Simulation summary

| Compound | Symmetry | Theory | Result |
|---|---|---|---|
| Li9V5Si2O16 | P-1, triclinic | r²SCAN+U | mean atoms-in-molecules (AIM) basin volume for Li 2.9 Å^3; mean atoms-in-molecules (AIM) basin volume for V 7.7 Å^3; mean atoms-in-molecules (AIM) basin volume for Si 2.6 Å^3; mean atoms-in-molecules (AIM) basin volume for O 12.6 Å^3 |
| Na2Pa2USe6 | C2/m | r²SCAN+rVV10 | mean atoms-in-molecules (AIM) basin volume for Na 9.5 Å^3; mean atoms-in-molecules (AIM) basin volume for Pa 21.8 Å^3; mean atoms-in-molecules (AIM) basin volume for U 22.3 Å^3; mean atoms-in-molecules (AIM) basin volume for Se 36.6 Å^3 |
| Rb2CaPbBi2 | Ibam, orthorhombic | r²SCAN+rVV10 | mean atoms-in-molecules (AIM) basin volume for Rb 34.5 Å^3; mean atoms-in-molecules (AIM) basin volume for Ca 17.3 Å^3; mean atoms-in-molecules (AIM) basin volume for Pb 35.8 Å^3; mean atoms-in-molecules (AIM) basin volume for Bi 63.9 Å^3 |
| La4GdSe5 | R-3m, rhombohedral | r²SCAN+rVV10 | mean atoms-in-molecules (AIM) basin volume for La 23.4 Å^3; mean atoms-in-molecules (AIM) basin volume for Gd 18.7 Å^3; mean atoms-in-molecules (AIM) basin volume for Se 32.2 Å^3 |
| Ti8PdSi2Sb4 | I-42m, tetragonal | r2SCAN | mean atoms-in-molecules (AIM) basin volume for Ti 11.8 Å^3; mean atoms-in-molecules (AIM) basin volume for Pd 21.1 Å^3; mean atoms-in-molecules (AIM) basin volume for Si 19.4 Å^3; mean atoms-in-molecules (AIM) basin volume for Sb 27.7 Å^3 |
| TlMnZrF7 | Cmcm, orthorhombic | r²SCAN+U | mean atoms-in-molecules (AIM) basin volume for Tl 29.7 Å^3; mean atoms-in-molecules (AIM) basin volume for Mn 9.7 Å^3; mean atoms-in-molecules (AIM) basin volume for Zr 9.5 Å^3; mean atoms-in-molecules (AIM) basin volume for F 14.6 Å^3 |
| GdCI | C2/m, monoclinic | r²SCAN+rVV10 | mean atoms-in-molecules (AIM) basin volume for Gd 17.1 Å^3; mean atoms-in-molecules (AIM) basin volume for C 14.4 Å^3; mean atoms-in-molecules (AIM) basin volume for I 43.9 Å^3 |
| ScHfRhIr | F-43m | r2SCAN | mean atoms-in-molecules (AIM) basin volume for Sc 9.7 Å^3; mean atoms-in-molecules (AIM) basin volume for Hf 12.9 Å^3; mean atoms-in-molecules (AIM) basin volume for Rh 20.6 Å^3; mean atoms-in-molecules (AIM) basin volume for Ir 24.6 Å^3 |
| NiCu3Al6 | P3m1, trigonal | r2SCAN | mean atoms-in-molecules (AIM) basin volume for Ni 24.4 Å^3; mean atoms-in-molecules (AIM) basin volume for Cu 22.0 Å^3; mean atoms-in-molecules (AIM) basin volume for Al 8.7 Å^3 |
| La4AgTe3 | P2/c, monoclinic | r²SCAN+rVV10 | mean atoms-in-molecules (AIM) basin volume for Ag 38.4 Å^3; mean atoms-in-molecules (AIM) basin volume for La 25.1 Å^3; mean atoms-in-molecules (AIM) basin volume for Te 42.1 Å^3 |
| Y7Al | Fm-3m, cubic | r2SCAN | mean atoms-in-molecules (AIM) basin volume for Y 27.4 Å^3; mean atoms-in-molecules (AIM) basin volume for Al 45.6 Å^3 |
| C13H9BrN4 | Cc, monoclinic | r²SCAN+rVV10 | mean atoms-in-molecules (AIM) basin volume for C 10.5 Å^3; mean atoms-in-molecules (AIM) basin volume for H 6.7 Å^3; mean atoms-in-molecules (AIM) basin volume for N 13.2 Å^3; mean atoms-in-molecules (AIM) basin volume for Br 35.9 Å^3 |
| Sm10S19 | P4_2/n, tetragonal | r2SCAN | mean atoms-in-molecules (AIM) basin volume for Sm 17.0 Å^3; mean atoms-in-molecules (AIM) basin volume for S 24.0 Å^3 |
| Sr3MnSb2O9 | P-3m1, trigonal | r²SCAN+U | mean atoms-in-molecules (AIM) basin volume for Sr 16.6 Å^3; mean atoms-in-molecules (AIM) basin volume for Mn 8.6 Å^3; mean atoms-in-molecules (AIM) basin volume for Sb 8.6 Å^3; mean atoms-in-molecules (AIM) basin volume for O 13.5 Å^3 |
| RbSrZnCl5 | C2/c, monoclinic | r²SCAN+rVV10 | mean atoms-in-molecules (AIM) basin volume for Rb 29.4 Å^3; mean atoms-in-molecules (AIM) basin volume for Sr 18.8 Å^3; mean atoms-in-molecules (AIM) basin volume for Zn 12.7 Å^3; mean atoms-in-molecules (AIM) basin volume for Cl 36.6 Å^3 |
| Sr2AuF6 | Cmce, orthorhombic | r2SCAN | mean atoms-in-molecules (AIM) basin volume for Sr 16.4 Å^3; mean atoms-in-molecules (AIM) basin volume for Au 20.2 Å^3; mean atoms-in-molecules (AIM) basin volume for F 15.0 Å^3 |